Computed values

crystal & symmetry & system & functional & theoretical minimum direct band gap [eV] \\
\hline
InGaAl2Sb4 & Pm & -1.5% strain along [001], no Poisson relaxation & PBE0@PBE & 1.422 \\